Computed values

[r²SCAN+U] triclinic O6Sc3Ti (P-1, #2): 300 K effective density of valence-band states N_V = 3.6e+20 per cm³, separation of the two highest valence bands in the VBM spin channel = 0.22 eV
[r2SCAN meta-GGA] TiCr3Ge2C2 (P3m1): C_abs/V of a small sphere in water (400–700 nm) = 12 μm²/μm³, C_abs/V of a small sphere in water (700–1350 nm) = 4.7 μm²/μm³